DFT results

r2SCAN+rVV10 gives a ZnAs2(100) [P2_1/c]/C(100) [Fd-3m] junction a shortest distance across of 1.94 Å.
r2SCAN+rVV10 gives a BaTiO3(100) [Amm2]/SnF3(100) [Fm-3m] junction a shortest distance across of 2.01 Å.
r2SCAN+rVV10 gives Pnnm CrB4(001) on R-3m Sr3V2O8(0001) a shortest distance across of 2.01 Å and an interface dipole of 2.86 eV.
r2SCAN+rVV10 predicts that a HfZrO4(102) [P2_1] [ferroelectric hafnia (210)]/BaTiSi3O9(11-20) [P-6c2] junction has a shortest distance across of 1.61 Å.
r2SCAN+rVV10 gives a Zn2V2O7(110) [C2/m]/B6P(10-11) [R-3m] junction a shortest distance across of 1.42 Å and an interface dipole of -0.593 eV.
r2SCAN+rVV10 predicts that Im-3m Na(110) on F-43m TiPtSn(110) has a shortest distance across of 3.02 Å and an interface dipole of -1.76 eV.
r2SCAN+rVV10 gives Fm-3m Pd(110) on C2/m In2Ge2O7(110) a shortest distance across of 2.13 Å and an interface dipole of -0.747 eV.
r2SCAN+rVV10 predicts that Fm-3m LaTe(100) on Pm-3m CsPbCl3(100) has a shortest distance across of 2.92 Å and an interface dipole of 0.0222 eV.